DFT results

When a (0001)-oriented 9R Li surface (t_film = 7.4 Å) is calculated with r²SCAN, the work function Φ is 3.42 eV. Experimentally, Li (phase not stated) has a work function of 2.9 eV (polycrystal, not well substantiated, field emission).

We ran DFT-LDA on a (100)-oriented InAlAsSb surface (space group Pmmn) (t_film = 12.5 Å) and found that its work function Φ is 4.28 eV.